Simulation summary

Formula, Space group, Case, Method, "Distance from the Mn atom to its nearest neighbour, As (charge 0) [Å]", Displacement of the Mn atom from the lattice site (charge 0) [Å], "Distance from the Mn atom to its nearest neighbour, As (charge -1) [Å]", Displacement of the Mn atom from the lattice site (charge -1) [Å]
luzonite Ga3AlAs4, P-43m, "Mn on Ga's site, an ordered alloy", DFT (r2SCAN), 2.46, 0.01, 2.50, 0.01